Simulation summary

one-shot HSE06 on r2SCAN+rVV10 orbitals and geometries predicts that an unsupported (001) nanosheet comprising 6 cationic layers of m-HfO2 (P21/c) (adsorbate density 1 H2O/26 Å² on each face) (remark: not checked against measurements; sensitive to the arrangement of H; the k-mesh can miss a band edge) has an ionisation energy (mean of both faces) of 7.89 eV, an electron affinity averaged over both surfaces of 1.99 eV and a theoretical bandgap (counting any surface states) of 5.90 eV.

r2SCAN+rVV10 predicts that a vacuum-separated ZrO2 (001) slab containing 6 cation planes and constructed from the tetragonal structure (space group P42/nmc) (indices for (a, b, c) = (3.6, 3.6, 5.2) Å, substitutional NH on O sites, 2 per 26 Å² on each side) (remark: not checked against measurements; sensitive to the arrangement of H; the k-mesh can miss a band edge) has an ionisation energy (mean of both faces) of 5.23 eV, an electron affinity averaged over both surfaces of 2.14 eV and a theoretical bandgap (counting any surface states) of 3.09 eV.